At the r2SCAN level, O vacancy with added N near the amorphous Al2O3/amorphous InGaZn4O7 interface (1.0 Å into the amorphous InGaZn4O7 from interface 1) (remark: one site in one model; one charge is only metastable; the glass itself may hold the carrier; includes a wider rearrangement of the stack; the same calculation in HSE06 missed its lab check) shows an ε(+4/+3) − E_VBM, a-InGaZn4O7 of -0.46 eV.